DD-r2SCAN + one-dimensional multiphonon theory with HSE06 coupling run on argutite (germanium dioxide), W on the Ge site (W_{Ge}), net spin 1 μB at charge +1 and 2 μB at charge 0 (remark: other routes probably dominate; depends on where the coupling is taken; such values missed their lab check badly, and real capture can be far faster) finished: direct multiphonon electron capture cross-section at 300 K, charge state +1 = 1.6e-18 cm²
DD-r2SCAN + one-dimensional multiphonon theory with HSE06 coupling run on ordered Hf0.5Zr0.5O2 (space group No. 7), Y–vacancy complex (Y_{Zr}–Vac_{O}), on the O site with 1 Hf + 2 Zr neighbours at a mean 2.11 Å, net spin 1 μB at charge -2 and 0 μB at charge -3 (remark: one charge is never the lowest (negative U); the pair isn't bound at some charges; such values missed their lab check badly, and real capture can be far faster) finished: direct multiphonon electron capture cross-section at 300 K, charge state -2 = 1.1e-17 cm²
HSE06 + one-dimensional multiphonon theory run on gallium nitride, Ge–N complex (Ge_{Ga}–N_{i}), net spin 1 μB at charge +1 and 0 μB at charge 0 (remark: the carrier changes its orbital on the way; other routes probably dominate; such values missed their lab check badly, and real capture can be far faster) finished: direct multiphonon electron capture cross-section at 300 K, charge state +1 = 1.8e-17 cm², direct multiphonon electron capture cross-section at 150 K, charge state +1 = 1.4e-17 cm², direct multiphonon electron capture cross-section at 450 K, charge state +1 = 2.7e-17 cm², electron capture coefficient C_n at 300 K by direct multiphonon capture, initial charge state +1 = 4.7e-10 cm³/s, local Arrhenius activation energy of the electron-capture cross-section σ_n at about 300 K, trap charge +1 before capture = 0.02 eV
HISS + one-dimensional multiphonon theory with HSE06 coupling run on anatase TiO2 (space group I41/amd), N on O's site, net spin 0 μB at charge +5 and 1 μB at charge +4 (remark: it has rearranged away from the named sites; one charge is never the lowest (negative U); an unsure charge correction; the host also self-traps holes; such values missed their lab check badly, and real capture can be far faster) finished: σ_p (direct multiphonon, 300 K, q = +4) = 1.4e-20 cm²